Calculated properties

| Crystal | Symmetry | Theory | Bulk modulus K [GPa] |
|---|---|---|---|
| C1 Te1 Zr2 | #160 | r2SCAN | 141 |
| As1 Pd1 Te1 | #198 | r2SCAN | 96 |